Calculated properties

CaInZnSi2 [I-4m2] / SCAN (remark: doubtful: it includes the strain energy of another functional's geometry) / enthalpy of formation: -0.10 eV per atom
tetragonal Co4CuV5 [P4/mmm] / r2SCAN-L (remark: doubtful: it includes the strain energy of another functional's geometry) / enthalpy of formation: -0.05 eV per atom
trigonal Ni3Ca2 [P-3m1] / AM05 / enthalpy of formation: -0.09 eV per atom
cubic BrI [F-43m] / PET-OMAD-S (machine-learned potential) (remark: doubtful: it includes the strain energy of another functional's geometry) / enthalpy of formation: 0.33 eV per atom [experimental value: BrI (Cmc21): formation enthalpy -0.0544 eV/atom (298 K)]
Cu2ZnPbSe4 [I-42m] / LDA (remark: doubtful: it includes the strain energy of another functional's geometry) / enthalpy of formation: -0.28 eV per atom
trigonal Zn3Hg3Se4Te2 [P3m1] / LDA / enthalpy of formation: -0.28 eV per atom
TiNbW2Ru4Co8 [I4mm] / SevenNet-l3i5 (machine-learned potential) / enthalpy of formation: -0.12 eV per atom
trigonal BScN2 [P-3m1] / RPA@r2SCAN / enthalpy of formation: -0.76 eV per atom